First-principles data

| Crystal | Space group | System | Functional | Remark | Result |
|---|---|---|---|---|---|
| Hf3VS8 | P2/m, monoclinic | Ta incorporated on the Hf sublattice (Ta(Hf)) (site 1 of 3), substitution level 1/6 | HSE06+D3(BJ) | - | energy of substitution 2.06 eV |
| InGaSSe | - | Mg substituting for Ga in a sheet, 1 in 9 | r²SCAN | - | total spin magnetic moment of the cell 1 Bohr magnetons; max. atomic spin moment ms 0.162 Bohr magnetons |
| Pd2Sn | P-62m | - | r²SCAN | - | heat of formation -0.53 eV per atom |
| Ti4AuInC2 | P-6m2, hexagonal | Al incorporated on the In sublattice (Al(In)), substitution level 1/4 | r2SCAN-L | - | density of states within about 0.4 eV of the Fermi energy 0.595 states/eV per atom |
| AgCo4MnTe5Se3 | Cm, monoclinic | - | GGA-PBEsol | - | atomic volume 20.6 Å^3/atom |
| ScMnAsO | P4/nmm, tetragonal | - | r²SCAN | - | density of states within about 0.4 eV of the Fermi energy 0.420 states/eV per atom; spin polarization P close to the Fermi level -7.07 %; max. atomic spin moment ms 2.207 Bohr magnetons |
| BeCu2I4(101) surface | I-42m, tetragonal | 10.5 Å slab | HISS+SOC | - | VBM depth below vacuum 6.41 eV |
| TaMoGe2Si2 | Amm2, orthorhombic | - | HSE | - | density of states within about 0.4 eV of the Fermi energy 0.236 states/eV per atom |
| BaIn4Ga3 | P4/mmm, tetragonal | - | r²SCAN | - | density of states within about 0.4 eV of the Fermi energy 0.309 states/eV per atom |
| AuCu8 | I4/mmm, tetragonal | - | EAM (force field) | - | VRH shear modulus G 54.43 GPa; VRH Young's modulus 148.2 GPa; stiffness matrix element C11 270.2 GPa; stiffness matrix element C12 105.5 GPa; stiffness matrix element C13 159.7 GPa; stiffness matrix element C33 219.2 GPa |
| Sc4Ag2CuAl | R-3m, rhombohedral | neutral Ag antisite on the Sc site (Ag(Sc)) (8-fold site), 32-atom host supercell, chemical potentials taken from the elemental phases | SevenNet-l3i5 (machine-learned potential) | - | formation enthalpy 0.60 eV |
| TaNb4C5 | R-3m, rhombohedral | neutral C vacancy defect (Vac(C)) (site 1 of 3), 40-site supercell | HISS | - | density of states within about 0.4 eV of the Fermi energy 0.295 states/eV per atom |
| LaZrGe | I4/mmm, tetragonal | Ga incorporated on the Ge sublattice (Ga(Ge)), substitution level 1/10 | r²SCAN | - | a-axis length 4.292 Å; c-axis lattice parameter 16.63 Å; mean dopant–neighbour distance over the 9 closest atoms 3.098 Å; relative change in volume per atom 0.194 % |
| CoNiCuAl2 | P3m1 | (11-20) surface, 5.9 Å film | r2SCAN+rVV10 | - | workfunction 4.72 eV |
| FrRb2Ag3Sb2 | R-3m, rhombohedral | neutral Fr antisite on the Rb site (Fr(Rb)), 32-site supercell | GGA-PBEsol | - | calculated max. energy gap near EF 1.074 eV; calculated energy gap between occupied and unoccupied states 1.074 eV |
| Cu2HgGeSSe3(010) surface | Cm, monoclinic | 4.0 Å slab | r²SCAN | - | electron affinity 4.58 eV |
| ScCoZn | P31m, trigonal | Ir incorporated on the Co sublattice (Ir(Co)) (next to 6 Sc and 3 Zn), substitution level 1/9 | HSE | - | density of states within about 0.4 eV of the Fermi energy 0.532 states/eV per atom |
| Tl2HfSe3 | P2_1/m, monoclinic | nanosheet, 2 ML | optB88-vdW | - | VBM depth below vacuum 4.09 eV |
| NdN | Fm-3m | (110) surface, 8.8 Å film | DFT-LDA | - | magnetic moment 1.49 μ_B/atom |
| silicon pyrophosphate (SiP2O7) | P2_1/c, monoclinic | - | r2SCAN+D3(BJ)-ATM | - | calculated max. energy gap near EF 6.373 eV; calculated energy gap between occupied and unoccupied states 6.373 eV |
| CdZn3Te4(11-20) surface | R3m, rhombohedral | 4.4 Å slab | HLE16 | - | VBM depth below vacuum 6.89 eV |
| post-perovskite magnesium metasilicate | - | Cr incorporated on the Si sublattice (Cr(Si)), 16.7% Cr doping | PBEsol+U | - | total spin magnetic moment of the cell 2 Bohr magnetons; max. atomic spin moment ms 2.147 Bohr magnetons |
| BaMgAsF | - | (100) slab, about 11 Å thick, orientation given in the ordered crystal's axes, with bismuth in place of the outermost arsenic | HISS | - | electron affinity 2.57 eV |
| W3MoC4 | - | (100) slab, ~7 Å thick ({11-20} of the parent hexagonal lattice), outermost Mo replaced by V | HSE | doubtful | density of states within about 0.2 eV of the Fermi energy 0.333 states/eV per atom |
| Bi6Se4S2Te3 | Cm | - | PET-OMat-S+D3(BJ) (machine-learned potential) | - | VRH shear modulus G 18.02 GPa; VRH Young's modulus 46.39 GPa; ω_max(Γ) of the simulation cell 211.2 1/cm; E_mix (ref. Bi2Se2Te and Bi2S2Te, both R-3m) -0.689 meV atom⁻¹; Poisson's ratio (Hill) 0.287 |
| GeBiGaTe4 | R3m, rhombohedral | nanosheet, 1 layer thick | rev-vdW-DF2 | - | density of states within about 0.2 eV of the Fermi energy 0.219 states/eV per atom |
| Sc3Cu | Immm | neutral Sc vacancy (14-fold site), 36-atom cell | r²SCAN | - | density of states within about 0.4 eV of the Fermi energy 1.131 states/eV per atom |
| SnGe5 | Cm | - | r²SCAN | - | calculated energy gap between occupied and unoccupied states 0.000 eV |
| In2Al3P4Sb | Cm, monoclinic | - | PET-OMat-S (machine-learned potential) | - | θD from the mean sound velocity 350.8 K |
| Pd3Au4(010) surface | Immm, orthorhombic | 7.9 Å slab | HSE | doubtful: it includes the strain energy of another functional's geometry | γ_surf 1.32 J m⁻² |
| La9AlSn2 | P4/mmm, tetragonal | In incorporated on the Sn sublattice (In(Sn)), substitution level 1/4 | r²SCAN | - | density of states within about 0.4 eV of the Fermi energy 1.145 states/eV per atom |
| Ti2NiB2 | P4/mbm, tetragonal | Al incorporated on the Ni sublattice (Al(Ni)), substitution level 1/8 | HSE | - | energy of substitution 0.12 eV |